Within r2SCAN+rVV10, CaGe3S4 in No. 6 (under biaxial strain of +1.2% in the (010) plane) (remark: doubtful: this method may have relaxed the cell to another structure than the given one) is found to have a minimum optical phonon frequency ω_min at the Γ point (imaginary modes negative) of 45.98 1/cm.